First-principles data

HfSiO$_{4}$ in I4$_{1}$/amd, $\mathrm{v_{O}}$ defect, charge +2, atom: Hf with 7 O at 1.99 to 2.27 Å, 2.3 Å from the defect by PBEsol ΔSCF on r2SCAN geometries (remark: such values missed their lab check, which had only other elements; the frozen core may make Hf's shifts 10 to 20% too large) -> Hf 4f BE shift vs. pristine crystal 0.83 eV
monoclinic HfO2 in P21/c, Mg on Hf's site next to a vacancy of O, charge 0, on the O site with 3 Hf at 2.04 to 2.14 Å, atom: Hf with 6 O at 2.02 to 2.15 Å, 2.3 Å from the defect by PBEsol ΔSCF on r2SCAN geometries (remark: such values missed their lab check, which had only other elements; the frozen core may make Hf's shifts 10 to 20% too large) -> Hf 4f BE shift vs. pristine crystal 0.24 eV
TiN(001)/m-HfO$_{2}$(010)/TiN(001) stack with 3.7 extra O atoms per nm², Hf atom (bonded to 5 O at 1.94 to 2.14 Å; 2.0 Å from the defect's centre; 3.2 Å into the monoclinic HfO2(010) from the electrode's outer plane) at an O vacancy (2.0 Å into the monoclinic HfO2(010) from the electrode's outer plane) in a stack by r2SCAN ΔSCF (remark: atoms' shifts narrowly missed their lab check; one small model of the interface; includes a wider rearrangement of the stack; atoms move off their sites; the defect has rebonded away from its first site; without the defect, a final state screened by an electron from the metal, up to 1 eV under the poorly screened one; the frozen core made Hf's shifts 21% too large in test molecules) -> Hf 4f binding energy shift with respect to the same atom without the defect -0.23 eV